DFT results

Formula & Symmetry & System & Functional & Remark & Result \\
\hline
HfZrO4 & Pc & La on Zr's site next to W on Hf's site, polar orthorhombic phase, Hf and Zr in alternate (001) planes, charge -2, spin 3/2, about C1 symmetry, nucleus: O with 1 Hf at 2.03 Å and 2 Zr at 2.04 to 2.15 Å, 2.85 Å from the atom with the most spin & r2SCAN on HSE06 geometries & - & net spin on the atom (in its Voronoi cell) 0.039 electrons \\
diamond cubic elemental silicon & Fd-3m, no. 227 & Se–O defect pair ($\mathrm{Se_{Si}}$–$\mathrm{O_{i}}$), charge +1, spin 1/2, about Cs symmetry, nucleus: Si with 4 Si at 2.35 to 2.37 Å, 5.82 Å from the atom with the most spin, mean of 2 alike & PBEsol on HSE06 geometries & probably depends on the cell's size & net spin on the atom (in its Voronoi cell) 0.007 electrons \\
monoclinic HfO2 & P21/c & C on O's site next to La on Hf's site, charge -2, spin 1/2, on the O site with 4 Hf at a mean 2.20 Å, about C1 symmetry, nucleus: Hf with 6 O at 2.09 to 2.26 Å and 1 C at 2.20 Å, 2.2 Å from the atom with the most spin & r2SCAN on HSE06 geometries & - & net spin on the atom (in its Voronoi cell) 0.011 electrons \\
2H-aluminium nitride & - & Be–Mg defect pair ($\mathrm{Be_{Al}}$–$\mathrm{Mg_{Al}}$), charge -1, spin 1/2, about Cs symmetry, nucleus: Al with 4 N at 1.87 to 1.92 Å, 2.79 Å from the atom with the most spin & PBEsol on HSE06 geometries & - & net spin on the atom (in its Voronoi cell) -0.003 electrons \\
monoclinic zirconium oxide & P2$_{1}$/c, no. 14 & Cl–Mg defect pair ($\mathrm{Cl_{O}}$–$\mathrm{Mg_{Zr}}$), charge -2, spin 1/2, on the O site with 3 Zr at a mean 2.09 Å, about C1 symmetry, nucleus: Zr with 7 O at 2.07 to 2.27 Å, 3.18 Å from the atom with the most spin & DD-PBE0 on HSE06 geometries & - & net spin on the atom (in its Voronoi cell) 0.177 electrons \\
diamond-cubic germanium & - & C interstitial ($\mathrm{C_{i}}$), at the measured lattice, charge +1, spin 1/2, about C2v symmetry, nucleus: Ge with 1 C at 1.86 Å and 2 Ge at 2.39 Å, 1.86 Å from the atom with the most spin & r2SCAN on HSE06 geometries & - & net spin on the atom (in its Voronoi cell) -0.010 electrons \\
monoclinic gallia & - & Li–H defect pair ($\mathrm{Li_{Ga}}$–$\mathrm{H_{i}}$), charge 0, spin 1/2, on the Ga site with 4 O at a mean 1.84 Å, about C1 symmetry, nucleus: Ga with 6 O at 1.92 to 2.08 Å, 2.0 Å from the atom with the most spin & PBEsol on HSE06 geometries & - & net spin on the atom (in its Voronoi cell) -0.005 electrons \\
3C-carborundum & F-43m, no. 216 & substitutional Cu impurity at the Si site ($\mathrm{Cu_{Si}}$), 3C polytype, charge 0, spin 3/2, about Td symmetry, nucleus: Si with 4 C at 1.89 Å, 5.34 Å from the atom with the most spin, mean of 12 alike & HSE & - & net spin on the atom (in its Voronoi cell) -0.001 electrons; net p spin on the atom (in its PAW sphere) -0.001 electrons \\